Calculated properties

* monoclinic C₆H₉GdO₉ in P2₁: r2SCAN+rVV10 elastic constant (C44) 27.5 GPa, elastic constant (C55) 12.4 GPa, elastic constant (C66) 27.0 GPa, elastic constant (C15) 2.8 GPa, elastic constant (C25) -2.0 GPa, elastic constant (C35) 2.2 GPa
* SrBi2B4O10 in P-1: r²SCAN elastic constant (C24) -7.8 GPa, elastic constant (C25) -6.6 GPa, elastic constant (C26) -10.0 GPa, elastic constant (C34) 5.4 GPa, elastic constant (C35) 0.4 GPa, elastic constant (C36) -8.5 GPa
* cubic F₆In₂MgV in Fm-3m: r2SCAN+U elastic constant (C11) 138 GPa, elastic constant (C12) 49.7 GPa, elastic constant (C44) 23.6 GPa
* orthorhombic CuPS in Pnma: r²SCAN elastic constant (C44) 55.3 GPa, elastic constant (C55) 60.4 GPa, elastic constant (C66) 24.4 GPa
* MgIr2Cu in C2/m: r²SCAN elastic constant (C46) 31.7 GPa
* monoclinic Fe₇MnO₃₂P₈ in Pm: r2SCAN+U elastic constant (C46) 2.2 GPa
* trigonal InPd₃Zr₂ in P-3m1: r²SCAN elastic constant (C11) 206 GPa, elastic constant (C12) 122 GPa, elastic constant (C13) 103 GPa, elastic constant (C33) 194 GPa, elastic constant (C44) 27.2 GPa, elastic constant (C14) 8.1 GPa
* monoclinic C₄H₅DyN₂O₇S in P2₁/c: r2SCAN+rVV10 elastic constant (C11) 73.4 GPa, elastic constant (C12) 13.3 GPa, elastic constant (C13) 21.1 GPa, elastic constant (C22) 114 GPa, elastic constant (C23) 19.8 GPa, elastic constant (C33) 102 GPa
* monoclinic Pd₅Te in C2/m: r²SCAN elastic constant (C11) 190 GPa, elastic constant (C12) 145 GPa, elastic constant (C13) 107 GPa, elastic constant (C22) 190 GPa, elastic constant (C23) 124 GPa, elastic constant (C33) 192 GPa
* monoclinic La₂NiO₆Pt in C2/m: r2SCAN+U (remark: elastically unstable) elastic constant (C11) 248 GPa, elastic constant (C12) 105 GPa, elastic constant (C13) 143 GPa, elastic constant (C22) 261 GPa, elastic constant (C23) 143 GPa, elastic constant (C33) 265 GPa
* orthorhombic IrRu₃Zr₄ in Pmmm: r²SCAN elastic constant (C44) 85.3 GPa, elastic constant (C55) 68.1 GPa, elastic constant (C66) 68.6 GPa
* orthorhombic CMo₂SiY in Cmcm: r²SCAN elastic constant (C44) 85.5 GPa, elastic constant (C55) 112 GPa, elastic constant (C66) 76.4 GPa
* V2O5 in P-1: r²SCAN elastic constant (C44) 18.1 GPa, elastic constant (C55) 17.2 GPa, elastic constant (C66) 27.4 GPa, elastic constant (C14) -4.2 GPa, elastic constant (C15) 6.1 GPa, elastic constant (C16) -13.4 GPa
* monoclinic Al₂Au₃Mg₂ in C2/m: r²SCAN elastic constant (C11) 142 GPa, elastic constant (C12) 75.6 GPa, elastic constant (C13) 59.8 GPa, elastic constant (C22) 140 GPa, elastic constant (C23) 60.7 GPa, elastic constant (C33) 146 GPa
* CrB-type YSi in Cmcm: r²SCAN elastic constant (C44) 51.7 GPa, elastic constant (C55) 104 GPa, elastic constant (C66) 63.7 GPa
* triclinic C₈H₁₀KNO₆S in P-1: r2SCAN+rVV10 elastic constant (C24) -0.8 GPa, elastic constant (C25) 0.6 GPa, elastic constant (C26) 3.2 GPa, elastic constant (C34) 2.3 GPa, elastic constant (C35) 2.6 GPa, elastic constant (C36) -0.2 GPa